* diamond cubic Si, silver substitutional, charge -1, spin 1, about C3v symmetry, nucleus: Ag with 4 Si at 2.41 to 2.46 Å, part of the defect and with the most spin: DD-PBE0 on HSE06 geometries (remark: the ground state is unsure) Voronoi spin population of the atom 0.304 electrons
* monoclinic HfO2 (P21/c), interstitial Co, charge +2, spin 1/2, about Ci symmetry, nucleus: Hf with 7 O at 2.05 to 2.23 Å and 1 Co at 2.53 Å, 2.53 Å from the atom with the most spin, mean of 2 alike: DD-PBE0 on HSE06 geometries Voronoi spin population of the atom -0.004 electrons
* 4H-SiC (P63mc), Ge on Si's site next to a vacancy of C, 4H polytype, charge -1, spin 1/2, on the hexagonal site of C and the hexagonal site of Si, about C1 symmetry, nucleus: Si with 3 C at 1.91 to 2.02 Å and 1 Si at 2.56 Å, 2.96 Å from the atom with the most spin: HSE Voronoi spin population of the atom 0.074 electrons, N_s↑ − N_s↓ in the atom's PAW sphere -0.001 electrons, integrated p spin density inside the atomic PAW sphere 0.001 electrons, integrated d spin density inside the atomic PAW sphere 0.015 electrons
* α-quartz SiO2 (P3221), B on Si's site next to Ge on Si's site, charge 0, spin 1/2, about C1 symmetry, nucleus: Si with 4 O at 1.61 to 1.62 Å, 3.92 Å from the atom with the most spin: HSE Voronoi spin population of the atom 0.000 electrons
* zinc-blende Si0.5Ge0.5, phosphorus substitutional on silicon next to the silicon vacancy, an ordered alloy, charge 0, spin 1/2, about C1 symmetry, nucleus: Si with 4 Ge at 2.39 to 2.42 Å, 5.91 Å from the atom with the most spin: DD-PBE0 on HSE06 geometries (remark: the ground state is unsure) Voronoi spin population of the atom 0.029 electrons
* cubic Y2O3, yttrium vacancy, charge +2, spin 3/2, on the Y site with 6 O at a mean 2.28 Å, about C2 symmetry, nucleus: Y with 6 O at 2.20 to 2.40 Å, 2.4 Å from the atom with the most spin, mean of 2 alike: PBEsol on HSE06 geometries (remark: the state is in doubt; the ground state is unsure) Voronoi spin population of the atom -0.005 electrons
* β-Si3N4, yttrium substitutional on silicon, charge -2, spin 1/2, about Cs symmetry, nucleus: Si with 4 N at 1.70 to 1.74 Å, 5.29 Å from the atom with the most spin, mean of 2 alike: DD-PBE0 on HSE06 geometries (remark: this charge is never the stable one) Voronoi spin population of the atom 0.007 electrons
* Si2N2O (Cmc21), Al on Si's site, charge +1, spin 1, about C1 symmetry, nucleus: Si with 1 O at 1.61 Å and 3 N at 1.70 to 1.76 Å, 1.76 Å from the atom with the most spin: DD-PBE0 on HSE06 geometries Voronoi spin population of the atom -0.006 electrons